First-principles data

Compound	Case	Theory	Remark	⁹¹Zr anisotropic hyperfine coupling constant b (A∥ = a + 2b) [MHz]
monoclinic zirconia	zirconium self-interstitial (Zr_{i}), charge +1, spin 1/2, about C1 symmetry, nucleus: Zr with 7 O at 2.13 to 2.44 Å and 2 Zr at 2.57 to 2.76 Å, part of the defect and with the most spin	r²SCAN on HSE06 geometries	hardly checked against measurements for such a metal; the orbital term is left out, and may be large; the isotropic part lacks core polarization; in a test radical the isotropic part was over 25% off the all-electron value	-16.9